## Ag15Al4Sn (space group P4/mmm)
r2SCAN results
ρλ figure of merit along the worst transport axis: 12.6 ×10⁻¹⁶ Ω m²

## Mg7Bi (space group P-6m2)
r2SCAN results
ρλ figure of merit along the worst transport axis: 18.0 ×10⁻¹⁶ Ω m²